Computed values

HSE06 on r²SCAN+rVV10 geometries run on a free-standing (100) film of 6 cation layers cut from antipolar orthorhombic (Pbca) ZrO2, indexed on a 10.1 × 5.3 × 5.1 Å cell, with 2 HF taken up on each face per 27 Å² cell (remark: not checked against measurements; sensitive to the arrangement of H) finished: magnitude of the difference between its faces' vacuum levels = 0.00 eV, change in ionisation energy from the bare film (from the bulk band edge, mean of both faces) = 0.36 eV
LDA on r²SCAN+rVV10 geometries run on T-phase (P42/nmc) HfO2 (101) film with 5 layers of metal ions and vacuum on both sides, reference cell for hkl: 3.6 × 3.6 × 5.2 Å, adsorbate loading per face: 3 HCl per 45 Å² (remark: not checked against measurements; it may have no barrier to the lower form; some molecules are loosely bound and turn easily; sensitive to the arrangement of H; only metastable) finished: magnitude of the difference between its faces' vacuum levels = 0.00 eV
r²SCAN+rVV10 run on a free-standing (110) film of 8 cation layers cut from monoclinic (P21/c) Hf0.5Zr0.5O2, Hf and Zr in alternate planes, with 2 H2O taken up on each face per 38 Å² cell (remark: not checked against measurements; sensitive to the arrangement of H) finished: magnitude of the difference between its faces' vacuum levels = 0.02 eV, change in ionisation energy from the bare film (from the bulk band edge, mean of both faces) = -0.33 eV